vdW-DF2 gives Au5Cu6Zn (#71) a density of states within about 0.4 eV of the Fermi level of 0.286 states/eV per atom.

TM predicts that Cu3Au-type TiIr3 has a density of states within about 0.4 eV of the Fermi level of 0.706 states/eV per atom.

HSE06 hybrid DFT predicts that a neutral vacancy on the magnesium sublattice (next to 4 Mg and 4 Sc) in Mg2ScZn (#216) (32-atom supercell) has a density of states within about 0.4 eV of the Fermi level of 0.370 states/eV per atom.

r2SCAN meta-GGA gives Fe6Co2Pd3Ni (P4mm) a density of states within about 0.4 eV of the Fermi level of 0.610 states/eV per atom, a spin polarisation near the Fermi level of -59.50 % and a largest spin moment on one atom of 3.174 μB.

optPBE-vdW predicts that a neutral vacancy on the neptunium sublattice in neptunium disilicide (#15) (24-atom supercell) has a density of states within about 0.4 eV of the Fermi level of 1.686 states/eV per atom, a spin polarisation near the Fermi level of 8.09 %, a net spin moment of the cell of 4.013 μB and a largest spin moment on one atom of 3.570 μB.

SOGGA predicts that carbon-site chlorine (site 1 of 2) in Ti6C3N2 (#12) (1-in-9 replacement) has a density of states within about 0.4 eV of the Fermi level of 0.361 states/eV per atom.

HSE06 hybrid DFT predicts that a neutral W vacancy (site 3 of 3) in TaW3Se7Te (P3m1) (48-atom cell) has a density of states within about 0.4 eV of the Fermi level of 0.357 states/eV per atom.

r2SCAN meta-GGA predicts that ordered Ba0.75Sr0.25Mg2 (#160) has a density of states within about 0.4 eV of the Fermi level of 0.827 states/eV per atom.

HSE06 hybrid DFT predicts that a neutral vacancy on the vanadium sublattice (8-fold site) in V3Pd2 (#139) (25-atom supercell) has a density of states within about 0.4 eV of the Fermi level of 0.590 states/eV per atom.

r2SCAN meta-GGA predicts that gold-site zinc in L12 Au3Cu (1-in-24 replacement) has a density of states within about 0.4 eV of the Fermi level of 0.289 states/eV per atom.

optPBE-vdW predicts that rock-salt scandium monosulfide (#225) has a density of states within about 0.4 eV of the Fermi level of 0.589 states/eV per atom.

DFT (PBEsol) predicts that vanadium-site tin in Ti3VC2N2 (#123) (1-in-4 replacement) has a density of states within about 0.4 eV of the Fermi level of 0.395 states/eV per atom.

r2SCAN meta-GGA predicts that a neutral vacancy on the chromium sublattice in Ti4CrN5 (#166) (40-atom supercell) has a density of states within about 0.4 eV of the Fermi level of 0.356 states/eV per atom, a spin polarisation near the Fermi level of -8.78 %, a net spin moment of the cell of 6.026 μB and a largest spin moment on one atom of 2.388 μB.

vdW-DF-C09 predicts that fcc metallic rhodium has a density of states within about 0.4 eV of the Fermi level of 1.423 states/eV per atom.

vdW-DF3-opt2 predicts that TiV6Mo5 (#65) has a density of states within about 0.4 eV of the Fermi level of 1.115 states/eV per atom.

DFT-LDA predicts that Au7CdInGa2 (#5) has a density of states within about 0.4 eV of the Fermi level of 0.305 states/eV per atom.